Na2Li4CdCl8 [I4/mmm] / PBEsol+D3(BJ) / electron band mass 0.46 m0